First-principles data

InGaZnO4 quenched into the amorphous state at 270 K ps⁻¹, O atom (bonded to 2 In and 1 Ga; to 2 In, 1 Ga and 1 Zn without the defect; 3.37 Å from the defect) at an O vacancy (charge +2; the missing O was bonded to 2 In and 1 Ga; nearest metals Ga at 2.1 Å, In at 2.4 Å, In at 2.8 Å, Ga at 3.5 Å and In at 3.8 Å); HSE06 on r2SCAN geometries (remark: such values missed their lab check; a learned potential made the glass; includes a lasting rearrangement of the glass; the sign means little, as η is near 1); oxygen-17 quadrupolar coupling C_Q: -5.12 MHz